Calculated properties

HSE06 run on Ca4Mg4Sn3Ge in I4mm finished: bulk modulus = 43 GPa
PET-OMat-S (machine-learned potential) run on TaWV2P4 in Fmm2 finished: bulk modulus = 186 GPa
PBEsol run on In2GaAsPSb in Cm, #8 finished: bulk modulus = 57 GPa
LDA run on Sn2HgO2Cl2 in C2/m, #12 (remark: doubtful: it relaxed to a cell whose proportions differ from the given one's by over 8%) finished: bulk modulus = 40 GPa
PBEsol run on Sn5GeSe6 in C2/m, #12 finished: bulk modulus = 57 GPa
PBEsol run on TiMoSi2 in Pmm2, #25 finished: bulk modulus = 176 GPa
SevenNet-l3i5 (machine-learned potential) run on Sc2ZrGa in P4/mmm, #123 finished: bulk modulus = 56 GPa
PBEsol run on La6CoO12 in R-3, #148 finished: bulk modulus = 126 GPa
PET-OMat-S (machine-learned potential) run on HfTa5C6 in P-3m1, #164 finished: bulk modulus = 298 GPa
PBEsol run on Cd6Se3TeS2 in P31m finished: bulk modulus = 53 GPa
PBEsol run on Co9Ni2Ir in P-62m, #189 finished: bulk modulus = 248 GPa
PET-MAD-S 1.6 (machine-learned potential) run on InAl2AsBi2 in P3m1, #156 finished: bulk modulus = 47 GPa
PBEsol run on TiSiC2 in R3m, #160 finished: bulk modulus = 192 GPa
HSE06 run on LaYSe4 in C2/m, #12 finished: bulk modulus = 58 GPa
PET-OMAD-S (machine-learned potential) run on LaTeF in P-6m2, #187 finished: bulk modulus = 46 GPa
PBEsol run on Mg2Zn3S4Se in Imm2 finished: bulk modulus = 67 GPa